{"formula": "Ga2InSb3(010) surface", "sg": "#8", "case": "6.7 Å film", "xc": "DFT (PBEsol)", "electron affinity χ [eV]": 4.52}
{"formula": "ZnNaSb", "case": "(100) surface slab, about 9 Å thick, with Mg for the outermost Zn", "xc": "DFT (PBE)", "electron affinity χ [eV]": 3.12}